Computed values

Within PBEsol, SnGe3O8 (space group #65) (+2.4% uniaxial strain along [010]) is found to have an electron effective mass of 0.20 m_e. MgFeO3 (space group R-3) was studied in PBEsol (remark: doubtful: the average over energy may be far from the value at the Fermi level itself, and can even change the other way), where its density of states within about 0.2 eV of the Fermi level equals 0.585 states/eV per atom. TaVO5 (space group #10) (at 5 GPa) was studied in vdW-DF-cx, where its calculated band gap equals 0.53 eV. Within PBEsol, hcp Li (space group P63/mmc) (remark: without LO-TO splitting) is found to have a highest zone-center phonon of 321 cm-1. SnAl2SiO6 (space group #146) was studied in mBJ, where its calculated smallest direct gap equals 3.108 eV. HfTaNbN3 (space group #44) (at 16 GPa) was studied in PBEsol, where its density of states within about 0.2 eV of the Fermi level equals 0.325 states/eV per atom. GaSi11 (space group #8) was studied in PET-MAD-S 1.6 (machine-learned potential), where its shear modulus (Hill average) equals 46.55 GPa, its Young's modulus (Hill average) equals 118.8 GPa, its Poisson's ratio (Hill average) equals 0.276, its longitudinal speed of sound in a polycrystal equals 6.675 km/s, its transverse speed of sound in a polycrystal equals 3.714 km/s and its elastic Debye temperature equals 493.6 K. Within r2SCAN, fcc Au is found to have a mean Fermi velocity of 14.26 10⁵ m/s, a shear modulus (Hill average) of 19.33 GPa, a Young's modulus (Hill average) of 55.66 GPa, an elastic constant C11 of 170.2 GPa, an elastic constant C12 of 147.1 GPa and an elastic constant C44 of 27.26 GPa. Experiment gives it a shear modulus of 28 GPa (hard), a Young's modulus of 78 GPa (293 K), a C11 of 194 GPa (single crystal), a C12 of 157 GPa (fcc, single crystal, 298 K) and a C44 of 41.5 GPa (single crystal).